Calculated properties

r2SCAN+U gives monoclinic ReCoCa<sub>2</sub>O<sub>6</sub> (P2<sub>1</sub>/c) a magnetic moment of 0.20 μ_B/atom.
vdW-DF-cx gives monoclinic Ge<sub>2</sub>AsS<sub>2</sub> (C2/m) a ρ<sub>calc</sub> of 4.33 g/cc, a decomposition energy (negative if stable) of 134 meV per atom and a density of states at the Fermi energy of 0.29 per eV per atom.
r²SCAN gives rhombohedral ordered Cd<sub>0.8</sub>Zn<sub>0.2</sub>S (R3m) a G of 19 GPa and an elastic modulus of 51 GPa.
HSE06 with spin-orbit coupling where it matters, at 300 K gives AlN (F-43m) (carriers: holes) a density of states effective mass of holes calculated with the HSE06 hybrid functional of 7.09 mₑ.